monoclinic PdAuCu₃(001) slab (space group C2/c, #15), 4.3 Å thick film / r2SCAN / mean nearest-neighbor separation: 2.563 Å / film thickness (nucleus to nucleus): 2.391 Å / shortest interatomic distance: 2.506 Å
cubic NiSeS(001) slab (space group P2₁3, #198), 11.3 Å thick film / r2SCAN / mean nearest-neighbor separation: 2.282 Å / film thickness (nucleus to nucleus): 10.27 Å / shortest interatomic distance: 2.253 Å
cubic TiNb₂Mo(110) slab (space group F4̄3m, #216), 4.5 Å thick film / r2SCAN / mean nearest-neighbor separation: 2.601 Å / film thickness (nucleus to nucleus): 2.211 Å / shortest interatomic distance: 2.561 Å
CsSnBi (space group P63mc), (10-10) surface, 7.9 Å film / r2SCAN / mean nearest-neighbor separation: 3.272 Å / film thickness (nucleus to nucleus): 7.500 Å / shortest interatomic distance: 2.921 Å